{"compound": "garnet-type Zn3Ca3Te2O12", "system": "antisite zinc on the calcium sublattice (Zn_Ca)", "method": "r2SCAN with HSE06 band edges", "zero phonon line (electron capture at charge +1) [eV]": 3.40, "relaxation energy (electron capture at charge +1) [eV]": 1.12, "mean phonon energy (electron capture at charge +1) [meV]": 53, "classical barrier to nonradiative capture (electron capture at charge +1) [eV]": 1.16, "emission peak if radiative (electron capture at charge +1) [eV]": 2.28, "emission width at 300 K (electron capture at charge +1) [eV]": 0.65}